First-principles data

With r2SCAN+rVV10, we obtain for polar orthorhombic ZrO2 a magnetic moment of 0.00 μB per atom.
Calculations on LiSn4Se5 (C2/m) with r2SCAN+rVV10 yield a density of 5.81 g/cm³, an energy above competing phases of 39 meV/atom, a cohesive energy of 3.48 eV/atom and a states at Fermi level of 0.31 per eV per atom.
Calculations on monoclinic NbTe2 with DFT (r2SCAN) yield a spin polarisation of the current, negative for the minority spin of 0.00 %, a lowest plasma frequency of any direction of 1.22 eV, a highest plasma frequency of any direction of 3.13 eV, a resistivity times mean free path of 40.6 10⁻¹⁶ Ω m², a resistivity times mean free path, along the best axis of 20.5 10⁻¹⁶ Ω m² and a resistivity times mean free path, along the worst axis of 101.7 10⁻¹⁶ Ω m².
Calculations on cubic OsBi12O20 (#197) with DFT (r2SCAN) yield a density of 9.33 g/cm³, an energy above competing phases of 63 meV/atom and a cohesive energy of 4.01 eV/atom.
Calculations on cubic MnTi (#221) with revTPSS yield a volume of 13.0 Å³ per atom.
With G₀W₀@r2SCAN (with r2SCAN's spin-orbit coupling added), we obtain for orthorhombic Zn2Li3F7 (#36) a calculated least direct gap by G0W0 with spin-orbit coupling of 9.14 eV and a calculated excess of the least direct gap over the band gap by G0W0 with spin-orbit coupling of 0.02 eV.
With phonons at Γ and the response to a field (r2SCAN+rVV10), we obtain for SrPb2SnTe4 (R-3m) (temperature: 900, bands: hse06, carriers: holes, doping: 19) a static permittivity, as AMSET was given it of 128.3 and a polar phonon's effective energy of 15 meV.
With r2SCAN, harmonic, we obtain for cubic double perovskite TaAlSr2O6 a lowest optical phonon at Γ (negative if imaginary) by r2SCAN of 47 cm⁻¹, a highest phonon at Γ without the LO shift by r2SCAN of 868 cm⁻¹, a lowest phonon among the waves that double the cell (negative if imaginary) by r2SCAN of 94 cm⁻¹, a most imaginary phonon (negative, or 0 if there is none) by r2SCAN of 0 cm⁻¹, a top of the phonon spectrum by r2SCAN of 868 cm⁻¹ and a mean phonon frequency by r2SCAN of 350 cm⁻¹.
Calculations on rhombohedral Zn4OsSc5 (#166) with DFT (r2SCAN) yield a volume of 18.0 Å³ per atom.
With DFT (r2SCAN), we obtain for BaMn2Ru4O11 (C2/c) a bulk modulus of 177 GPa.
With HISS, we obtain for monoclinic Cu2GeTeS2 (#9) a calculated band gap by HISS of 0.77 eV and a calculated excess of the least direct gap over the band gap by HISS of 0.00 eV.
Calculations on SrGa2S4 (Cccm) with DFT (r2SCAN) yield a formation energy of -1.36 eV per atom.
Calculations on trigonal SrAs2O6 (#162) with DFT (r2SCAN) yield an electronic permittivity by r2SCAN of 3.27.
Calculations on the (110) surface of Cd4TeSeS2 (I-42m) with DFT (r2SCAN) yield a surface energy of 0.35 J/m².
With DFT (r2SCAN), we obtain for monoclinic MgSrB2O5 (#14) a static dielectric constant of 7.9.
With r2SCAN+rVV10, we obtain for hexagonal AuNa5As2 (#194) a magnetic moment of 0.00 μB per atom.